First-principles data

rev-vdW-DF2 predicts that the reaction Ir(EtCp)(cod)* → Ir(cyclo[C(CHCH3)CHCHCHCH])(cod)* + H* on Ir(111) (cod: 1,5-cyclooctadiene) has a length of the breaking C-H bond in the transition state of 1.53 Å, a ν_imag of the transition state (magnitude, slab frozen) of 829 cm⁻¹, a net Bader charge on the adsorbate in the activated complex of 0.33 e and a ZPE difference between transition state and initial state of -0.23 eV.

DFT (r2SCAN) predicts that an O atom (bonded to 2 In and 1 Ga; 2.95 Å from the defect) at an O vacancy holding two H (charge +2; as one H on metal and a hydroxyl; the missing O was bonded to 3 In and 1 Zn; nearest metals Zn at 1.7 Å, In at 2.2 Å, In at 2.3 Å, In at 2.5 Å and Zn at 3.0 Å) in amorphous InGaZnO4 (remark: such values missed their lab check; a learned potential made the glass) has a ¹⁷O NMR quadrupolar coupling parameter C_Q of 4.23 MHz and an EFG asymmetry parameter η of 0.45.

hybrid DFT (HSE06) predicts that Sb incorporated on the Si sublattice next to P incorporated on the Ge sublattice in zinc-blende SiGe (ordered alloy, ground-state structure in each charge state) (remark: not checked against measurements) has a lowest eigenvalue of the elastic dipole tensor in charge state 0 (positive for lattice expansion) of 1.1 eV, a second-largest principal component of the elastic dipole tensor for charge state 0 (positive if the defect expands the lattice) of 1.1 eV and a largest principal value of the elastic dipole tensor in charge state 0 (positive for lattice expansion) of 11.3 eV.

r2SCAN-D4/SMD//B3LYP-D4 gives the cleavage of the Ge–Ge bond in the Ge cluster model GeH2F-GeH3 by aqueous HF2⁻ (microsolvated by 3 extra waters, 1 mol/L etchant, associative route) (remark: this method missed its lab check) a G_rel of the reactant complex (RC) at 25 °C, with the infinitely separated reactants set to zero of 27.6 kJ/mol, a ΔG of the first intermediate (adduct) vs. separated reactants at 25 °C of 24.2 kJ/mol, a Gibbs energy of the second transition state relative to the separated reactants (Ge-F forms, Ge-Ge breaks and H transfer, 25 °C) of 124.4 kJ/mol, a second-intermediate free energy referenced to the free reactants (bond broken, entering group bonded to the centre, 25 °C) of 107.8 kJ/mol, a relative Gibbs energy of the third transition state (hydrogen transfer, 25 °C, separated reactants = 0) of 108.0 kJ/mol and a product-complex free energy at 25 °C, referenced to the free reactants of -1.0 kJ/mol.

ωB97M-V//r2SCAN+rVV10 predicts that the reaction ZrBr2* + F* + HBr(g) → ZrBr3* + HF(g) at a top Zr atom (originally bonded to 6 F) on (-111) surface of β-ZrF4 (1.80 nm² surface cell) (remark: not checked against measurements; a state may be metastable) has a reaction energy of ligand uptake of 0.49 eV.

DFT (r2SCAN) predicts that the bound H–vacancy pair, with the vacancy on the Ru site, in RuTi in Pm-3m, No. 221 (remark: not checked against measurements) has a log10 of the vacancy concentration per host atom required to trap 50% of the H at 100 °C of -13.6, a log10 of the vacancy concentration per host atom required to trap 50% of the H at 400 °C of -7.6 and a log10 of the vacancy concentration per host atom required to trap 50% of the H at 800 °C of -4.8.

r2SCAN + T-matrix predicts that As incorporated on the B sublattice in zinc-blende BP (in the q = +2 charge state) (remark: not checked against measurements) has a frequency of resonant phonon scattering of 5.0 THz.

HSE06 ΔSCF on r2SCAN+rVV10 geometries gives an N atom (in F4H2MoN; bonded to 2 H and Mo) of the adsorbed product of the step N-MoF5* + NH3 → N-MoF4(NH2)* + HF (earlier: MoF6 binds at N-H and loses F as HF) on NH2/NH-terminated β-Si3N4(0001) with 6.0 NH2 nm⁻² and 6.0 NH nm⁻² (surface coverage 0.67 nm⁻²) (remark: not checked against measurements; the product may have lower forms; less sure, as electrons probably drifted into a level that the hole pulls down) a N 1s core-level shift with respect to N bound to 3 H atoms in gaseous NH3 of -3.52 eV.